CCSD(T)//ωB97X-D3(BJ) run on gas-phase dissociative electron attachment e⁻ + InH(NMe3) → In(NMe3)⁻ (as loosely held pieces) + H (remark: not checked against measurements) finished: thermochemical threshold energy at 0 K = 2.59 eV